an N vacancy near the interface of SiO2 on the polar faces of GaN, 1.3 Å into the GaN from interface 1, the Ga face, (0001), of GaN against SiO2 by TASK (remark: one site in one model; a metastable level in HSE06; the defect moves or rebonds away from this site; includes a wider rearrangement of the stack; an unsure charge correction; the same calculation in HSE06 missed its lab check) → transition level above valence band of GaN (+3/+2) 1.78 eV, transition level above valence band of GaN (+2/+1) 1.76 eV